Calculated properties

brownmillerite Sr2In2O5 (Ima2), +1.6% uniaxial strain along [100], other dimensions held / r2SCAN / wavenumber of the lowest-lying optical phonon at the Brillouin zone centre (negative if imaginary): 52.38 cm⁻¹ / average ε∞: 3.872 / mean long-wavelength refractive index: 1.968
hexagonal GeSc2Te (P6_3/mmc) / HSE06 / volume: 23.3 Å^3/atom
hexagonal Be5Ti (P6/mmm) / LDA / volume: 9.0 Å^3/atom
hexagonal ScZn2 (P6/mmm) / r2SCAN / formation energy: -0.42 eV atom⁻¹